DFT results

orthorhombic BaCu₃Zn₂ [Cmcm, #63]; r2SCAN; interband imaginary permittivity ε″ at 0.5 eV: 78; interband imaginary permittivity ε″ at 0.75 eV: 68; interband imaginary permittivity ε″ at 1 eV: 44; interband imaginary permittivity ε″ at 1.25 eV: 36; interband imaginary permittivity ε″ at 1.5 eV: 28; interband imaginary permittivity ε″ at 2 eV: 15
hexagonal Y₂Co₂Te [P6₃/mmc, #194]; r2SCAN; interband imaginary permittivity ε″ at 0.5 eV: 28; interband imaginary permittivity ε″ at 0.75 eV: 6.6; interband imaginary permittivity ε″ at 1 eV: 9.6; interband imaginary permittivity ε″ at 1.25 eV: 11; interband imaginary permittivity ε″ at 1.5 eV: 16; interband imaginary permittivity ε″ at 2 eV: 15
monoclinic Sc₄IrPt₅ [C2/m, #12]; r2SCAN; interband imaginary permittivity ε″ at 3 eV: 13; interband imaginary permittivity ε″ at 5 eV: 13
tetragonal YScAl₂ [P4/mmm, #123]; r2SCAN; interband imaginary permittivity ε″ at 0.5 eV: 6.7; interband imaginary permittivity ε″ at 0.75 eV: 14; interband imaginary permittivity ε″ at 1 eV: 19; interband imaginary permittivity ε″ at 1.25 eV: 30; interband imaginary permittivity ε″ at 1.5 eV: 33; interband imaginary permittivity ε″ at 2 eV: 30